Computed values

Compound, Space group, System, Functional, Isomer shift against InSb (Sb) [mm/s], Quadrupole coupling (Sb) [mm/s], Field gradient Vzz (Sb) [×10²¹ V/m²], Field gradient's asymmetry (Sb)
Ag2BiCs4Sb, "Amm2, No. 38", antimony-121 Mössbauer spectra, r²SCAN+rVV10, 0.93, 4.66, -10.6, 0.88
NiAs-type FeSb, -, antimony-121 Mössbauer spectra, r2SCAN meta-GGA, 0.68, -4.50, 10.3, 0.54
KPaPd2Sb2, P-3m1, 121Sb Mössbauer spectrum, r²SCAN+rVV10, 1.42, 4.11, -9.38, 0.00
Pd9Sn2Sb, P4/mmm, 121Sb Mössbauer spectrum, r2SCAN meta-GGA, 0.53, -0.86, 1.96, 0.00